Simulation summary

| formula | theory | result |
|---|---|---|
| SiO2(101) [P4_12_12] with a rhombohedral Ga2O3(0001) overlayer | r2SCAN+rVV10 | shortest distance across 1.60 Å |
| P21/m Ta2Se3(10-1) on F-43m BeTe(110) | r2SCAN+rVV10 | shortest distance across 3.55 Å; interface dipole 0.293 eV |
| K3Sb(10-10) with a PrCd(110) overlayer | r2SCAN+rVV10 | shortest distance across 3.18 Å; interface dipole 1.94 eV |
| LiF(100) with a HfRu(100) overlayer | r2SCAN+rVV10 | shortest distance across 2.65 Å |
| CaSe(100) with a Sm(0001) overlayer | r2SCAN+rVV10 | shortest distance across 2.95 Å; interface dipole 1.00 eV |
| MgO(100) with an YGe(001) overlayer | r2SCAN+rVV10 | shortest distance across 2.40 Å; interface dipole 1.12 eV |
| AlPO4(0001) with a Mo(110) overlayer | r2SCAN+rVV10 | shortest distance across 2.17 Å |
| CaO(100) with a Pt2Ge(10-11) overlayer | r2SCAN+rVV10 | shortest distance across 2.14 Å; interface dipole 2.15 eV |